tetragonal Cu3TaTe4 [I-42m] / r²SCAN+rVV10 / crystal density: 6.89 g/cm3 / ΔE vs. competing phases: 222 meV per atom / cohesive energy per atom: 3.92 eV/atom
InAl15As16S48 [Cm] / optB86b-vdW / crystal density: 3.13 g/cm3 / ΔE vs. competing phases: 45 meV per atom
Dy13Tl2 [P-1] / r2SCAN meta-GGA / crystal density: 9.12 g/cm3 / DOS(EF): 0.84 per eV per atom
hexagonal HfN [P6_3/mmc], NM calculation / r2SCAN meta-GGA / crystal density: 13.55 g/cm3 / cohesive energy per atom: 7.34 eV/atom / DOS(EF): 0.167 per eV per atom [observed: HfN (Fm-3m): density = 14 g/cm³, cohesive energy = 371 kcal/mol]
cubic SrPd3O4 [Pm-3n] / r2SCAN meta-GGA / crystal density: 7.83 g/cm3 / ΔE vs. competing phases: -87 meV per atom / cohesive energy per atom: 4.49 eV/atom
rhombohedral CaGeF6 [R-3] / r2SCAN meta-GGA / crystal density: 3.31 g/cm3 / ΔE vs. competing phases: -39 meV per atom / cohesive energy per atom: 4.68 eV/atom
cubic TiPtZn2 [Fm-3m] / r2SCAN meta-GGA / crystal density: 10.81 g/cm3 / ΔE vs. competing phases: 85 meV per atom / cohesive energy per atom: 3.85 eV/atom / DOS(EF): 0.56 per eV per atom
triclinic Cd31NiSe32 [P-1] / r2SCAN meta-GGA / crystal density: 6.88 g/cm3 / ΔE vs. competing phases: 109 meV per atom / cohesive energy per atom: 2.50 eV/atom / DOS(EF): 0.00 per eV per atom